α-Al2O3 (space group R-3c), F on O's site next to Mg on Al's site, charge -1, spin 1/2, about C1 symmetry, nucleus: F with 1 Al at 1.73 Å and 1 Mg at 1.94 Å, part of the defect, 2.62 Å from the atom with the most spin by r2SCAN on HSE06 geometries (remark: this charge is never the stable one; in a test radical the isotropic part was over 25% off the all-electron value) => isotropic ¹⁹F hyperfine coupling a 1706 MHz, axial ¹⁹F hyperfine coupling b (A∥ = a + 2b) 141 MHz